DFT results

## bare W(110) surface, reaction Mo(NMe2)4 → Mo(NMe2)3* + NMe2* (Mo(NMe2)4 = tetrakis(dimethylamido)molybdenum) at a full inhibitor layer of (dimethylamino)trimethylsilane (bound by SiMe3(NMe2) → SiC5H14N* + ½ H2; 2.0 per nm²), less one molecule per cell,, 1.48 nm² cell, gas at 10 Pa
transition-state theory on rev-vdW-DF2//r²SCAN+rVV10 results
remark: not checked against measurements; with estimated vibrations
Arrhenius activation energy of the surface reaction starting from the adsorbed state at 250 °C: 0.69 eV
log10[k(250 °C)/s⁻¹] for the adsorbed precursor state reacting: 6.4
log10(k_rev/s⁻¹) at 250 °C: 8.3
log10 of the forward rate per site in s⁻¹ at 250 °C, ignoring the reverse reaction: 4.1

## amorphous HfO2 with 6.7 OH per nm², methoxo(methyl)bis(methylcyclopentadienyl)hafnium adsorbed on a full inhibitor layer of acetylacetone (enol) (bound by Hacac + OH* → C5H7O2* + H2O; 3.3 per nm²), less one molecule per cell,, 1.19 nm² cell, gas at 10 Pa
transition-state theory on ωB97M-V//r²SCAN+rVV10 results
remark: not checked against measurements; one patch of a glass that a learned potential made; with estimated vibrations
lg θeq for molecular adsorption at 250 °C, with no reactions considered: -6.3